## orthorhombic As4Ca3Pd4(1 1 0) surface in No. 47
r²SCAN results
work function: 3.90 eV

## tetragonal Al4Fe3Mn(1 0 4) surface in No. 123
r²SCAN results
adsorption energy of whole H2O in r2SCAN: -0.37 eV

## hexagonal EuGdP2Pd2 in No. 194
r²SCAN results
density: 8.10 g/cm³
energy above competing phases: 9 meV/atom
cohesive energy: 4.82 eV/atom
states at Fermi level: 0.64 per eV per atom

## CdGeP2 chalcopyrite(1 0 0) surface
r²SCAN results
surface energy: 0.82 J/m2

## hexagonal Hf5NiSn3(10-10) surface in No. 193, spin polarization neglected
PBEsol results
work function: 4.33 eV

## BaLa23Al72 in P-6m2, no spin
r²SCAN results
energy of formation: -0.47 eV/atom

## orthorhombic CaCd4Sr in No. 44
r²SCAN results
energy of formation: -0.37 eV/atom

## rhombohedral Ag2O11Ta4 in No. 167
r²SCAN results
energy of formation: -2.60 eV/atom

## monoclinic BeC2Nb4 in No. 12
r²SCAN results
volume: 13.4 Å³/atom

## triclinic O10SrV4 in No. 2
HSE06 results
theoretical least direct gap: 2.77 eV
density: 3.89 g/cm³
energy above competing phases: -5 meV/atom

## orthorhombic AsHfTe(0 1 0) surface in No. 71
r²SCAN results
work function: 4.93 eV

## hexagonal GeN2OZn2 in No. 186
r²SCAN results
bulk modulus: 174 GPa